{"formula": "millerite (NiS)", "sg": "R3m", "xc": "RPBE", "magnetic moment per atom [μ_B/atom]": 0.00}
{"formula": "C14 TaMn2", "xc": "AM05", "m_spin(Ta) [Bohr magnetons]": 0.00, "m_spin(Mn) [Bohr magnetons]": 0.00}
{"formula": "corundum-type rhodium sesquioxide", "xc": "HSE06", "cell volume per atom [Å3/atom]": 10.4}
{"formula": "half-Heusler LaPdBi", "xc": "PBE", "bulk modulus K [GPa]": 70}